1. rhombohedral NbVCo6 intermetallic in R3m: GGA-PBE unit cell dimension a 5.075 angstrom, length of lattice vector c 36.95 angstrom
2. Sr4MnOsO8 in Cmmm: r²SCAN magnetic moment per atom 0.07 Bohr magnetons per atom
3. monoclinic Li4ZrCO6 in C2, on the lattice of Li4TiCO6: r2SCAN+rVV10 electron band mass 1.58 mₑ
4. Pb2ZrSnO6 in P4/mmm: LDA E_f -2.23 eV/atom